Calculated properties

| Compound | Space group | Case | Method | Result |
|---|---|---|---|---|
| ZnAl<sub>2</sub>SiP<sub>4</sub> | I-42m | constrained to the ZnGa<sub>2</sub>SiP<sub>4</sub> lattice | B3LYP+SOC | lowest optical phonon at the zone centre (negative if imaginary) 130.5 cm⁻¹ |
| K<sub>2</sub>TlVSe<sub>4</sub> | I-42m | ε_[001] = +2%, uniaxial | DFT (PBEsol) | lowest optical phonon at the zone centre (negative if imaginary) 43.39 cm⁻¹ |
| Nb<sub>5</sub>Al | Cmmm | - | HSE06 hybrid DFT | lowest optical phonon at the zone centre (negative if imaginary) 115.0 cm⁻¹ |
| Rb<sub>2</sub>ZnGeSe<sub>4</sub> | I-42m | biaxially strained by -1% in the (100) plane | r2SCAN meta-GGA | lowest optical phonon at the zone centre (negative if imaginary) 51.53 cm⁻¹; mean electronic relative permittivity 4.927; long-wavelength refractive index (mean over directions) 2.220 |
| Ga<sub>6</sub>N<sub>2</sub>P<sub>3</sub>As | P3m1 | - | DFT (PBEsol) | lowest optical phonon at the zone centre (negative if imaginary) 42.75 cm⁻¹ |
| Ca<sub>3</sub>NSb | Pm-3m | - | DFT (PBEsol) | lowest optical phonon at the zone centre (negative if imaginary) 108.2 cm⁻¹; mean lattice thermal conductivity at 300 K 6.354 W/(m K); mean lattice thermal conductivity at 300 K with a single isotope of each element 6.459 W/(m K) |
| Mg<sub>2</sub>Cd<sub>2</sub>BeTe<sub>5</sub> | R3m | - | DFT (PBEsol) | lowest optical phonon at the zone centre (negative if imaginary) 21.42 cm⁻¹; lattice thermal conductivity across the c axis at 300 K 3.791 W/(m K); mean electronic relative permittivity 7.171; long-wavelength refractive index (mean over directions) 2.678 |
| TiRuAl | Cmcm | - | DFT (PBEsol) | lowest optical phonon at the zone centre (negative if imaginary) 125.1 cm⁻¹ |
| Ti<sub>2</sub>NbPd | Fm-3m | - | HSE06 hybrid DFT | lowest optical phonon at the zone centre (negative if imaginary) 188.0 cm⁻¹ |
| W<sub>2</sub>CuGa | Pmmm | - | r2SCAN meta-GGA | lowest optical phonon at the zone centre (negative if imaginary) -51.44 cm⁻¹ |
| gamma TiAl | - | ε_[001] = -3%, uniaxial | EAM (force field) | lowest optical phonon at the zone centre (negative if imaginary) 293.7 cm⁻¹ |
| ZnGa<sub>2</sub>SnAs<sub>4</sub> | I-42m | - | DFT (PBEsol) | lowest optical phonon at the zone centre (negative if imaginary) 65.46 cm⁻¹ |